formula	symmetry	theory	electron effective mass [mₑ]
orthorhombic Mg₂Cd₂SeTe₃	Fmm2	r2SCAN	0.16
orthorhombic B₂NP	Pmc2₁	PBEsol	0.37
tetragonal InGa₃P₂Sb₂	P4̄m2	r2SCAN	0.05
orthorhombic BaMgS₂	Cmcm	r2SCAN	0.49